Simulation summary

At the G0W0@ωB97X-D3(BJ)//ωB97X-D3(BJ) level, gaseous CoCp(C4H6) (name: (butadiene)(cyclopentadienyl)cobalt) (remark: not checked against measurements) shows an ionisation energy of occupied level 1, counted from the highest, degenerate levels grouped of 7.2 eV, an ionisation energy of occupied level 2, counted from the highest, degenerate levels grouped of 7.6 eV, an ionisation energy of occupied level 3, counted from the highest, degenerate levels grouped of 8.1 eV, an ionisation energy of occupied level 4, counted from the highest, degenerate levels grouped of 8.6 eV, an ionisation energy of occupied level 5, counted from the highest, degenerate levels grouped of 8.7 eV and an ionisation energy of occupied level 6, counted from the highest, degenerate levels grouped of 9.1 eV.

At the G0W0@ωB97X-D3(BJ)//ωB97X-D3(BJ) level, gaseous Ru(O2CH)2 (name: bis(formato)ruthenium) (remark: not checked against measurements) shows an ionisation energy of occupied level 1, counted from the highest, degenerate levels grouped of 8.9 eV, an ionisation energy of occupied level 2, counted from the highest, degenerate levels grouped of 9.1 eV, an ionisation energy of occupied level 3, counted from the highest, degenerate levels grouped of 9.7 eV, an ionisation energy of occupied level 4, counted from the highest, degenerate levels grouped of 9.8 eV, an ionisation energy of occupied level 5, counted from the highest, degenerate levels grouped of 10.2 eV and an ionisation energy of occupied level 6, counted from the highest, degenerate levels grouped of 11.6 eV.

According to G0W0@ωB97X-D3(BJ)//ωB97X-D3(BJ), gaseous BrO2 (name: bromine dioxide) (remark: not checked against measurements) has an ionisation energy of occupied level 1, counted from the highest, degenerate levels grouped of 10.5 eV, an ionisation energy of occupied level 2, counted from the highest, degenerate levels grouped of 11.5 eV, an ionisation energy of occupied level 3, counted from the highest, degenerate levels grouped of 12.2 eV, an ionisation energy of occupied level 4, counted from the highest, degenerate levels grouped of 12.5 eV, an ionisation energy of occupied level 5, counted from the highest, degenerate levels grouped of 13.3 eV and an ionisation energy of occupied level 6, counted from the highest, degenerate levels grouped of 15.6 eV.

At the G0W0@ωB97X-D3(BJ)//ωB97X-D3(BJ) level, gaseous V(NMe2)3 (name: tris(dimethylamido)vanadium) (remark: not checked against measurements) shows an ionisation energy of occupied level 1, counted from the highest, degenerate levels grouped of 7.2 eV, an ionisation energy of occupied level 2, counted from the highest, degenerate levels grouped of 7.5 eV, an ionisation energy of occupied level 3, counted from the highest, degenerate levels grouped of 7.5 eV, an ionisation energy of occupied level 4, counted from the highest, degenerate levels grouped of 7.8 eV, an ionisation energy of occupied level 5, counted from the highest, degenerate levels grouped of 7.9 eV and an ionisation energy of occupied level 6, counted from the highest, degenerate levels grouped of 8.1 eV.

At the G0W0@ωB97X-D3(BJ)//ωB97X-D3(BJ) level, gaseous BF2(NH2) (name: aminodifluoroborane) shows an ionisation energy of occupied level 1, counted from the highest, degenerate levels grouped of 11.6 eV, an ionisation energy of occupied level 2, counted from the highest, degenerate levels grouped of 15.2 eV, an ionisation energy of occupied level 3, counted from the highest, degenerate levels grouped of 15.4 eV, an ionisation energy of occupied level 4, counted from the highest, degenerate levels grouped of 15.7 eV, an ionisation energy of occupied level 5, counted from the highest, degenerate levels grouped of 17.3 eV and an ionisation energy of occupied level 6, counted from the highest, degenerate levels grouped of 18.3 eV.

At the G0W0@ωB97X-D3(BJ)//ωB97X-D3(BJ) level, gaseous TaF3Cl2 (name: dichlorotrifluorotantalum) (remark: not checked against measurements) shows an ionisation energy of occupied level 1, counted from the highest, degenerate levels grouped of 12.8 eV, an ionisation energy of occupied level 2, counted from the highest, degenerate levels grouped of 12.9 eV, an ionisation energy of occupied level 3, counted from the highest, degenerate levels grouped of 13.0 eV, an ionisation energy of occupied level 4, counted from the highest, degenerate levels grouped of 13.4 eV, an ionisation energy of occupied level 5, counted from the highest, degenerate levels grouped of 14.2 eV and an ionisation energy of occupied level 6, counted from the highest, degenerate levels grouped of 14.9 eV.

At the G0W0@ωB97X-D3(BJ)//ωB97X-D3(BJ) level, gaseous SnF(NH2) (name: amidofluorotin) shows an ionisation energy of occupied level 1, counted from the highest, degenerate levels grouped of 10.0 eV.

According to G0W0@ωB97X-D3(BJ)//ωB97X-D3(BJ), gaseous Co(NO) (name: nitrosylcobalt) (remark: not checked against measurements; a ground state's spin is unsure; spin-contaminated; lacks the spin-orbit correction) has an ionisation energy of occupied level 1, counted from the highest, degenerate levels grouped of 7.4 eV, an ionisation energy of occupied level 2, counted from the highest, degenerate levels grouped of 8.4 eV, an ionisation energy of occupied level 3, counted from the highest, degenerate levels grouped of 8.5 eV, an ionisation energy of occupied level 4, counted from the highest, degenerate levels grouped of 9.2 eV, an ionisation energy of occupied level 5, counted from the highest, degenerate levels grouped of 9.3 eV and an ionisation energy of occupied level 6, counted from the highest, degenerate levels grouped of 9.9 eV.

According to G0W0@ωB97X-D3(BJ)//ωB97X-D3(BJ), gaseous Pd(OH)(Me-amd) (name: (N,N'-dimethylacetamidinato)(hydroxo)palladium) (remark: not checked against measurements) has an ionisation energy of occupied level 1, counted from the highest, degenerate levels grouped of 8.1 eV, an ionisation energy of occupied level 2, counted from the highest, degenerate levels grouped of 8.4 eV, an ionisation energy of occupied level 3, counted from the highest, degenerate levels grouped of 9.0 eV, an ionisation energy of occupied level 4, counted from the highest, degenerate levels grouped of 10.0 eV, an ionisation energy of occupied level 5, counted from the highest, degenerate levels grouped of 10.4 eV and an ionisation energy of occupied level 6, counted from the highest, degenerate levels grouped of 11.1 eV.

According to G0W0@ωB97X-D3(BJ)//ωB97X-D3(BJ), gaseous CF3CH=CHCF3 (name: (E)-1,1,1,4,4,4-hexafluoro-2-butene) has an ionisation energy of occupied level 1, counted from the highest, degenerate levels grouped of 12.1 eV, an ionisation energy of occupied level 2, counted from the highest, degenerate levels grouped of 14.0 eV, an ionisation energy of occupied level 3, counted from the highest, degenerate levels grouped of 15.4 eV, an ionisation energy of occupied level 4, counted from the highest, degenerate levels grouped of 15.6 eV, an ionisation energy of occupied level 5, counted from the highest, degenerate levels grouped of 15.9 eV and an ionisation energy of occupied level 6, counted from the highest, degenerate levels grouped of 16.2 eV.

According to G0W0@ωB97X-D3(BJ)//ωB97X-D3(BJ), gaseous Se(vinyl)2 (name: divinylselenium) has an ionisation energy of occupied level 1, counted from the highest, degenerate levels grouped of 8.2 eV, an ionisation energy of occupied level 2, counted from the highest, degenerate levels grouped of 10.5 eV, an ionisation energy of occupied level 3, counted from the highest, degenerate levels grouped of 11.4 eV, an ionisation energy of occupied level 4, counted from the highest, degenerate levels grouped of 12.3 eV, an ionisation energy of occupied level 5, counted from the highest, degenerate levels grouped of 14.4 eV and an ionisation energy of occupied level 6, counted from the highest, degenerate levels grouped of 14.8 eV.

According to G0W0@ωB97X-D3(BJ)//ωB97X-D3(BJ), gaseous Pt(allyl)2 (name: bis(allyl)platinum) (remark: not checked against measurements) has an ionisation energy of occupied level 1, counted from the highest, degenerate levels grouped of 7.8 eV, an ionisation energy of occupied level 2, counted from the highest, degenerate levels grouped of 8.5 eV, an ionisation energy of occupied level 3, counted from the highest, degenerate levels grouped of 8.9 eV, an ionisation energy of occupied level 4, counted from the highest, degenerate levels grouped of 9.3 eV, an ionisation energy of occupied level 5, counted from the highest, degenerate levels grouped of 10.9 eV and an ionisation energy of occupied level 6, counted from the highest, degenerate levels grouped of 11.0 eV.